Q: What does SevenNet-0 (machine-learned potential) give for the neutral point defect V_Nb in Rh6NbZr in P63/mmc (48 atoms per supercell, pure elements as reference)?
A: The defect formation energy is 3.72 eV.